{"formula": "orthorhombic hafnium(IV) oxide", "sg": "Pca2_1", "case": "Ti_Hf–N_O pair, charge 0, spin 1/2, on the O site with 3 Hf at a mean 2.10 Å, about C1 symmetry, nucleus: O with 3 Hf at 2.04 to 2.15 Å, 2.86 Å from the atom with the most spin", "xc": "r²SCAN on HSE06 geometries", "remark": "this charge is never the stable one; the electron may be partly the host's own; in a test radical the isotropic part was over 25% off the all-electron value", "¹⁷O A_iso [MHz]": -7.63, "¹⁷O anisotropic HFCC A_aniso (A∥ = A_iso + 2A_aniso) [MHz]": -3.32}
{"formula": "corundum (aluminum(III) oxide)", "case": "Nb_Al center, charge +1, spin 1/2, about C1 symmetry, nucleus: O with 3 Al at 1.86 to 1.99 Å and 1 Nb at 2.01 Å, 2.01 Å from the atom with the most spin", "xc": "PBEsol on HSE06 geometries", "¹⁷O A_iso [MHz]": 1.27, "¹⁷O anisotropic HFCC A_aniso (A∥ = A_iso + 2A_aniso) [MHz]": -7.55, "Voronoi spin population of the atom [electrons]": 0.066}
{"formula": "m-zirconium(IV) oxide", "case": "Tc_Zr center, charge +2, spin 1/2, about C1 symmetry, nucleus: O with 1 Tc at 1.97 Å and 3 Zr at 2.23 to 2.38 Å, 1.97 Å from the atom with the most spin", "xc": "HSE", "¹⁷O A_iso [MHz]": -0.88, "¹⁷O anisotropic HFCC A_aniso (A∥ = A_iso + 2A_aniso) [MHz]": -6.65, "nuclear quadrupole coupling constant of ¹⁷O [MHz]": -5.06, "nuclear quadrupole coupling asymmetry η": 0.56, "Voronoi spin population of the atom [electrons]": 0.023, "PAW-sphere p spin population of the atom [electrons]": 0.010}
{"formula": "ordered Hf0.5Zr0.5O2", "sg": "Pc", "case": "Si_Hf–Ga_Hf pair, polar orthorhombic phase, Hf and Zr in alternate (001) planes, charge 0, spin 1/2, about C1 symmetry, nucleus: O with 1 Si at 1.91 Å, 1 Hf at 2.10 Å, 1 O at 2.17 Å and 1 Zr at 2.23 Å, 2.17 Å from the atom with the most spin", "xc": "PBEsol on HSE06 geometries", "remark": "a lower, rearranged state exists", "¹⁷O A_iso [MHz]": -46.7, "¹⁷O anisotropic HFCC A_aniso (A∥ = A_iso + 2A_aniso) [MHz]": -49.1, "nuclear quadrupole coupling constant of ¹⁷O [MHz]": -3.58, "Voronoi spin population of the atom [electrons]": 0.307}